## CH3CH(CH3)OH adsorbed on the Mo(110) surface precovered with 2.9 × 10^14 (CH3)3CN/cm², lateral cell area: 1.75 nm²
RPBE//rev-vdW-DF2 results
remark: the same calculation in rev-vdW-DF2 missed its lab check on clean surfaces; the clean surface's cell may differ in width
change in adsorption energy from the clean surface (positive if weaker): 1.09 eV

## HCOOH adsorbed on Ru(0001) precovered with 1.3 chd per nm², 1.59 nm² cell, chd: 1,3-cyclohexadiene
optB88-vdW//rev-vdW-DF2 results
remark: the same calculation in rev-vdW-DF2 missed its lab check on clean surfaces; the search may have missed a lower arrangement of the layer; the clean surface's cell may differ in width
change in adsorption energy from the clean surface (positive if weaker): 0.03 eV